First-principles data

Crystal & Case & Theory & Remark & Result \\
\hline
pristine NiAl(110) & surface Ni atom (bonded to 6 Al and 4 Ni, and to Zn of the adsorbate; 0.2 Å below the adsorbate-free surface's top heavy atom; one of 2 alike) beside reacted ZnMe2 (split into CH3Zn (on Al and Ni) and CH3 (on Al and Ni)), adsorbate coverage of 1.08 per nm² & PBEsol ΔSCF on r²SCAN+rVV10 geometries & its lab check passed, but had no case like this; other products may be lower & core-level Ni 2p3/2 binding energy (from the Fermi level, calibrated to one measured line) 852.74 eV; core-level Ni 2p3/2 binding-energy shift (relative to the substrate's own line) -0.13 eV \\
clean NiSi(010) surface (indexed in Pnma with b as the shortest axis) & surface Ni atom (bonded to 4 Si, and to 2 C of the adsorbate; 0.2 Å above the adsorbate-free surface's top heavy atom) beside intact adsorbed hexafluoroacetylacetone (enol), adsorbate coverage of 0.89 per nm² & RPBE ΔSCF on r²SCAN+rVV10 geometries & its lab check passed, but had no case like this; the thin slab distorts; the surface is metastable, as it has a lower form; its calibration, in a metal, may not carry over & core-level Ni 2p3/2 binding energy (from the Fermi level, calibrated to one measured line) 853.45 eV \\